DFT results

Ag3In (space group P-3m1) | rev-vdW-DF2 (remark: doubtful: it includes the strain energy of another functional's geometry) | energy of formation: 0.04 eV per atom